Computed values

DFT (r2SCAN) run on Al2TeSe2 (space group Cc) finished: K0 = 31 GPa
r²SCAN+U+rVV10 run on orthorhombic VCrO₄ (space group Cmcm) finished: K0 = 110 GPa [measured: bulk modulus 63 GPa (VCrO4-type)]